Calculated properties

Task: estimate the HSE06 (relaxed in HSE06) result for interstitial H in amorphous In-Mg oxide (In:Mg = 5:1) (mean over sites) (remark: a learned potential made the glass; probably too shallow; leaves out levels buried in the valence band, so may be too shallow).
Answer: filled Kohn-Sham defect level of H relative to the conduction band minimum (CBM) in the -1 charge state -1.67 eV